Computed values

We ran DFT-PBE on GdPtHgMg (F-43m) and found that its near-Fermi-level density of states (DOS, window half-width ≈ 0.2 eV) is 0.612 states/eV per atom, its mean Fermi speed is 6.622 10⁵ m/s, its spin polarization around the Fermi energy is -5.26 % and its largest atomic spin magnetic moment is 6.808 Bohr magnetons.

We ran PET-MAD-S 1.6 (machine-learned potential) on a sheet of As2Se3 (remark: doubtful: it relaxed to a cell whose proportions differ from the given one's by over 8%; without LO-TO splitting) and found that its highest Γ-point phonon frequency is 285 cm⁻¹.

We ran DFT (r2SCAN) on GaTe4V (P-6m2) (remark: doubtful: the cell's symmetry or starting geometry may have kept it from a lower structure) and found that its near-Fermi-level density of states (DOS, window half-width ≈ 0.2 eV) is 0.482 states/eV per atom, its spin polarization around the Fermi energy is 6.03 % and its largest atomic spin magnetic moment is 1.208 Bohr magnetons.

When cementite (iron carbide) is calculated with DFT-PBEsol, the near-Fermi-level density of states (DOS, window half-width ≈ 0.4 eV) is 0.981 states/eV per atom, the spin polarization around the Fermi energy is -3.63 % and the largest atomic spin magnetic moment is 1.828 Bohr magnetons.

When CuIn4 (I4/mmm) (-1.5% uniaxial deformation along [100]) is calculated with DFT (r2SCAN), the near-Fermi-level density of states (DOS, window half-width ≈ 0.2 eV) is 0.399 states/eV per atom.

We ran r2SCAN+rVV10 on Ge2SSe (Pm) (+2% biaxial strain in the (001) plane) and found that its lattice constant a is 4.578 Å, its lattice constant b is 7.566 Å, its lattice parameter c is 10.70 Å, its ρ is 4.596 g/cm^3, its avg. NN distance r_NN is 2.470 Å and its smallest first-neighbour distance of sulfur is 2.417 Å.

We ran PET-OMAD-S (machine-learned potential) on AlTe2Tl (I4/mcm) (remark: without LO-TO splitting) and found that its highest Γ-point phonon frequency is 327 cm⁻¹.

When BaO12Sb4Sr (P2/m) (+2.25% uniaxial deformation along [100]) is calculated with DFT-PBEsol, the electron band mass is 0.40 m_e.

We ran PET-OMAD-S (machine-learned potential) on As2Au2Li (I4/mmm) and found that its atomic volume is 20 A^3/atom.

When Al2As3Ga (Imm2) (-1.2% uniaxial deformation along [100]) is calculated with optB88-vdW, the calculated E_gap is 1.3 eV.

We ran PET-MAD-S 1.6 (machine-learned potential) on aluminum nitride (AlN) (F-43m) (biaxially strained by +2.25% in the (111) plane, cell otherwise fixed) and found that its energy relative to the unstrained structure is 15.88 meV per atom and its average in-plane stress (tensile positive) is 10.40 GPa.

When a two-dimensional (2D) nanosheet of GaInO2 is calculated with DFT (r2SCAN) (remark: doubtful: it includes the strain energy of another functional's geometry), the formation energy from the elements is -1.3 eV per atom.